When an O atom (bonded to 1 In and 2 Ga; 3.64 Å from the defect) at interstitial H (charge -1; as a hydroxyl; nearest metals Ga at 2.2 Å, Ga at 2.3 Å, Ga at 2.6 Å, Zn at 2.7 Å and Ga at 2.8 Å) in amorphous InGaZnO$_{4}$ generated with a cooling rate of 270 K/ps is calculated with r²SCAN (remark: such values missed their lab check; a learned potential made the glass; metals trap two of the electrons, and in HSE06 such forms are almost never as stable as charge +1; includes a lasting rearrangement of the glass), the quadrupole coupling C_Q of ¹⁷O is 5.29 MHz and the field-gradient asymmetry η is 0.32.